Task: estimate the CHGNet 0.3.0 (machine-learned potential) result for RuGe [Pnma].
Answer: relative total energy (P213 phase taken as zero) 12.70 meV atom⁻¹

Task: estimate the WC result for RhSn [Pm3̄m] (remark: doubtful: it includes the strain energy of another functional's geometry).
Answer: relative total energy (P213 phase taken as zero) 144.5 meV atom⁻¹

Q: What does MACE-MPA-0 (machine-learned potential) give for NiGe [F-43m]?
A: The relative total energy (P213 phase taken as zero) is 480.1 meV atom⁻¹.

Task: estimate the RPA@r2SCAN result for TaGe [Immm].
Answer: relative total energy (P213 phase taken as zero) 81.21 meV atom⁻¹